DFT results

1. low-density amorphous InGaZnO<sub>4</sub> (5.24 g/cm³), Zn atom (bonded to 3 O and 1 H; to 4 O without the defect; 1.89 Å from the defect) at an O vacancy holding two H (charge 0; as two H on metals; the missing O was bonded to 2 Ga and 2 Zn; nearest metals Ga at 1.8 Å, Zn at 2.1 Å, Ga at 2.7 Å, Zn at 2.7 Å and Zn at 3.6 Å): r2SCAN (remark: not checked against measurements; a learned potential made the glass; includes a lasting rearrangement of the glass; with the core hole its sign may differ) initial-state Zn 1s binding-energy shift (relative to its element's mean in the defect-free film) 0.69 eV, initial-state Zn 1s binding-energy shift (relative to the same atom without the defect) 0.02 eV